Computed values

Q: What does DFT-PBE give for 4H-carborundum (10-10) (d_slab = 10.7 Å, hydrogen termination)?
A: The surface formation energy with respect to the bulk and H2 molecules is -0.090 J m-2.

Task: estimate the r2SCAN+rVV10 result for the (110) surface of zinc-blende SiGe in F-43m (5.9 Å film, hydrogen-capped) (remark: doubtful: it includes the strain energy of another functional's geometry).
Answer: surface formation energy with respect to the bulk and H2 molecules 0.338 J m-2

Task: estimate the PET-OMAD-S (machine-learned potential) result for the (11-20) surface of SnSiGe2 in R3m (8.3 Å film, hydrogen-capped).
Answer: surface formation energy with respect to the bulk and H2 molecules 0.233 J m-2

Task: estimate the PET-OMAD-S (machine-learned potential) result for the (111) surface of diamond cubic Si in Fd-3m (9.4 Å film, hydrogen-capped).
Answer: surface formation energy with respect to the bulk and H2 molecules 0.116 J m-2

Task: estimate the PET-OMAD-S (machine-learned potential) result for the (0001) surface of 4H-Ge in P63/mmc (6.7 Å film, hydrogen-capped).
Answer: surface formation energy with respect to the bulk and H2 molecules 0.268 J m-2

Q: What does DFT-PBE give for α-elemental tin (311) in Fd-3m (d_slab = 10.0 Å, hydrogen termination)?
A: The surface formation energy with respect to the bulk and H2 molecules is 0.574 J m-2.

Task: estimate the DFT (LDA) result for SnGe (100) in Pmna (d_slab = 6.4 Å, hydrogen termination) (remark: doubtful: it includes the strain energy of another functional's geometry).
Answer: surface formation energy with respect to the bulk and H2 molecules 0.326 J m-2

Q: What does PBE+D3 give for the (10-11) surface of lonsdaleite (C) in P63/mmc (4.8 Å film, hydrogen-capped) (remark: doubtful: it includes the strain energy of another functional's geometry)?
A: The surface formation energy with respect to the bulk and H2 molecules is -0.894 J m-2.

Task: estimate the DFT-PBEsol result for SnGe3 (11-20) in P3m1 (d_slab = 4.2 Å, hydrogen termination).
Answer: surface formation energy with respect to the bulk and H2 molecules 0.346 J m-2

Task: estimate the revPBE result for Ge2Si (100) in I-4m2 (d_slab = 8.0 Å, hydrogen termination) (remark: doubtful: it includes the strain energy of another functional's geometry).
Answer: surface formation energy with respect to the bulk and H2 molecules 0.238 J m-2

Task: estimate the DFT (LDA) result for SnSi2Ge3 (010) in Imm2 (d_slab = 18.2 Å, hydrogen termination) (remark: doubtful: it includes the strain energy of another functional's geometry).
Answer: surface formation energy with respect to the bulk and H2 molecules 0.093 J m-2